First-principles data

gaseous SnCl(OH)2, name: chlorodihydroxotin
functional: binary-encounter-Bethe (BEB) theory on Hartree-Fock orbitals with an ωB97M-V threshold
remark: not checked against measurements
total electron-impact ionization cross section Q_ion(70 eV): 9.68 Å²
total electron-impact ionization cross section Q_ion(100 eV): 9.54 Å²
total electron-impact ionization cross section Q_ion(200 eV): 7.71 Å²
total electron-impact ionization cross section Q_ion(500 eV): 4.59 Å²
total electron-impact ionization cross section Q_ion(1000 eV): 2.80 Å²

gaseous MoCl4(NEtMe), name: tetrachloro(ethylmethylamido)molybdenum
functional: binary-encounter-Bethe (BEB) theory on Hartree-Fock orbitals with an ωB97M-V threshold
remark: not checked against measurements; its ionization threshold is unsure; Hartree-Fock's electronic state may differ from DFT's
total electron-impact ionization cross section Q_ion(70 eV): 25.7 Å²
total electron-impact ionization cross section Q_ion(100 eV): 25.0 Å²
total electron-impact ionization cross section Q_ion(200 eV): 19.8 Å²
total electron-impact ionization cross section Q_ion(500 eV): 11.6 Å²
total electron-impact ionization cross section Q_ion(1000 eV): 6.99 Å²

gaseous TaH2Cl, name: chlorodihydridotantalum
functional: binary-encounter-Bethe (BEB) theory on Hartree-Fock orbitals with an ωB97M-V threshold
remark: not checked against measurements; Hartree-Fock's electronic state may differ from DFT's
total electron-impact ionization cross section Q_ion(70 eV): 9.34 Å²
total electron-impact ionization cross section Q_ion(100 eV): 8.82 Å²
total electron-impact ionization cross section Q_ion(200 eV): 6.75 Å²
total electron-impact ionization cross section Q_ion(500 eV): 3.86 Å²
total electron-impact ionization cross section Q_ion(1000 eV): 2.32 Å²

gaseous AlClBr, name: bromochloroaluminium
functional: binary-encounter-Bethe (BEB) theory on Hartree-Fock orbitals with an ωB97M-V threshold
remark: not checked against measurements
total electron-impact ionization cross section Q_ion(70 eV): 10.0 Å²
total electron-impact ionization cross section Q_ion(100 eV): 9.33 Å²
total electron-impact ionization cross section Q_ion(200 eV): 6.93 Å²
total electron-impact ionization cross section Q_ion(500 eV): 3.86 Å²
total electron-impact ionization cross section Q_ion(1000 eV): 2.29 Å²

gaseous Sn(OMe)2, name: dimethoxotin
functional: binary-encounter-Bethe (BEB) theory on Hartree-Fock orbitals with an ωB97M-V threshold
remark: not checked against measurements
total electron-impact ionization cross section Q_ion(70 eV): 12.3 Å²
total electron-impact ionization cross section Q_ion(100 eV): 12.1 Å²
total electron-impact ionization cross section Q_ion(200 eV): 9.76 Å²
total electron-impact ionization cross section Q_ion(500 eV): 5.80 Å²
total electron-impact ionization cross section Q_ion(1000 eV): 3.53 Å²

gaseous SbCl3(PH3), name: trichloro(phosphine)antimony
functional: binary-encounter-Bethe (BEB) theory on Hartree-Fock orbitals with an ωB97M-V threshold
remark: not checked against measurements
total electron-impact ionization cross section Q_ion(70 eV): 17.9 Å²
total electron-impact ionization cross section Q_ion(100 eV): 16.9 Å²
total electron-impact ionization cross section Q_ion(200 eV): 12.8 Å²
total electron-impact ionization cross section Q_ion(500 eV): 7.20 Å²
total electron-impact ionization cross section Q_ion(1000 eV): 4.28 Å²

gaseous PPhCl2, name: dichloro(phenyl)phosphine
functional: binary-encounter-Bethe (BEB) theory on Hartree-Fock orbitals with an ωB97M-V threshold
remark: not checked against measurements
total electron-impact ionization cross section Q_ion(70 eV): 21.1 Å²
total electron-impact ionization cross section Q_ion(100 eV): 20.4 Å²
total electron-impact ionization cross section Q_ion(200 eV): 16.0 Å²
total electron-impact ionization cross section Q_ion(500 eV): 9.25 Å²
total electron-impact ionization cross section Q_ion(1000 eV): 5.58 Å²

gaseous CuCl(SMe2), name: chloro(dimethyl sulfide)copper
functional: binary-encounter-Bethe (BEB) theory on Hartree-Fock orbitals with an ωB97M-V threshold
remark: not checked against measurements; its ionization threshold is unsure; Hartree-Fock's electronic state may differ from DFT's
total electron-impact ionization cross section Q_ion(70 eV): 14.6 Å²
total electron-impact ionization cross section Q_ion(100 eV): 14.6 Å²
total electron-impact ionization cross section Q_ion(200 eV): 12.2 Å²
total electron-impact ionization cross section Q_ion(500 eV): 7.62 Å²
total electron-impact ionization cross section Q_ion(1000 eV): 4.77 Å²